crystal	space group	system	method	theoretical energy band gap [eV]
As4 Be2 Si1 Sn1	I-4	(110) in-plane biaxial strain of +0.8%	r2SCAN+rVV10	0.86